First-principles data

MACE-MPA-0 (machine-learned potential) predicts that Au3AgZn4 [R-3m, rhombohedral] (at a pressure of 20 GPa) (remark: without LO-TO splitting) has a highest-frequency Γ mode without LO–TO splitting of 205 cm-1.